Compound, Case, Theory, Remark, "Minimum removal energy over the sites sampled, any ligands coming from the surface [eV]"
"(0001) surface of α-quartz SiO₂ with 9.7 F per nm², then 5.6 HF per nm² adsorbed", "removal of one surface atom as SiF4(g), A = 1.44 nm² per surface cell", HSE06//r2SCAN+rVV10, "not checked against measurements; a rebuilt layer, which a real surface needn't reach; an upper bound", 0.38